Simulation summary

NaLuTe₂ (P6₃/mmc) was studied in DFT-LDA, where its E_form equals -1.22 eV atom⁻¹.
AgCu2Sn4 (R-3m) was studied in HSE06 hybrid DFT, where its average volume per atom equals 21.6 Å³/atom.
BaSrAl₄S₈ (C222) (-1% biaxial strain in the (100) plane) was studied in PET-MAD-S 1.6 (machine-learned potential), where its average volume per atom equals 24.4 Å³/atom.
Within DFT (PBEsol), InAl₁₁O₁₇ (P6₃/mmc) (-1% biaxial strain in the (10-10) plane) is found to have a static dielectric constant of 13.9.
In₃S₄ (Fd3̄m) was studied in revTPSS (remark: doubtful: it includes the strain energy of another functional's geometry), where its E_form equals -0.50 eV atom⁻¹.
C₂H₇ClN₄O₄Te (P1̄) was studied in MACE-MPA-0+D3(BJ) (machine-learned potential) (remark: without LO-TO splitting), where its highest optical phonon frequency at Γ equals 3547 cm-1.
MgS (P63mc) (started as P63mc) was studied in GW (G₀W₀@PBE), where its calculated bandgap equals 4.92 eV.
LuGeSi (Cmcm) was studied in HSE06 hybrid DFT, where its bulk modulus equals 84 GPa.